DFT results

When MoWFe6Si4 [I4/mmm] is calculated with LDA (remark: doubtful: it includes the strain energy of another functional's geometry), the WFe3Si2–MoFe3Si2 mixing energy (P4/mmm endmembers as reference) is -0.642 meV/atom.